Computed values

With mBJ, we obtain for Sc2ZnO4 in R3m a calculated widest gap near the Fermi level of 4.575 eV and a calculated gap between filled and empty levels of 4.575 eV.

With r²SCAN, we obtain for a Ge-for-Al substitution (GeAl) (next to 8 Al and 4 Cu) in intermetallic CuAl$_7$ in Cm (1 out of 42) a lattice constant a of 5.565 Å, a lattice constant b of 18.24 Å, a lattice constant c of 2.803 Å, a mean distance from the doped site to its 12 nearest neighbours of 2.803 Å and a change in volume per atom of 0.164 %.

With HSE, we obtain for a neutral H interstitial defect (H$_{i}$) in ordered In$_{0.25}$Ga$_{0.75}$As$_{0.25}$Sb$_{0.75}$ in R3m (relative to the pure elements, supercell of 32 atoms) (remark: doubtful: it includes the strain energy of another functional's geometry) a defect formation energy of 1.26 eV.

With r2SCAN0, we obtain for Na substituting for Si in alpha-quartz SiO2 in P3221 (1 in 9) (remark: doubtful) a calculated widest gap near the Fermi level of 3.658 eV. Experimentally, undoped SiO2 (quartz, P3121) has a band gap of 9.0 eV (approximate).